pyrochlore Lu2V2O7 by r²SCAN, harmonic => minimum optical phonon frequency at q = 0 (r2SCAN, imaginary given as negative) -65 cm^-1, r2SCAN frequency of the highest-lying Γ phonon before the LO-TO correction 721 cm^-1, r2SCAN frequency of the softest cell-doubling mode (imaginary shown as negative) -180 cm^-1, largest imaginary phonon frequency (r2SCAN, given as negative, 0 if none) -180 cm^-1, max. phonon freq. (r2SCAN) 745 cm^-1
CaCoC (P4_2/mmc, no. 131) by r²SCAN, harmonic => minimum optical phonon frequency at q = 0 (r2SCAN, imaginary given as negative) 122 cm^-1, r2SCAN frequency of the highest-lying Γ phonon before the LO-TO correction 763 cm^-1, r2SCAN frequency of the softest cell-doubling mode (imaginary shown as negative) 66 cm^-1, largest imaginary phonon frequency (r2SCAN, given as negative, 0 if none) 0 cm^-1, max. phonon freq. (r2SCAN) 838 cm^-1, average phonon frequency (r2SCAN) 312 cm^-1